{"compound": "Th₄Si₃GeSe₄", "space_group": "C2/m, No. 12", "method": "HISS", "remark": "doubtful: the cell and its end members may not have kept one structure", "enthalpy of mixing ΔH_mix from the I4/mmm end members ThSiSe and ThGeSe [meV atom⁻¹]": 1.107}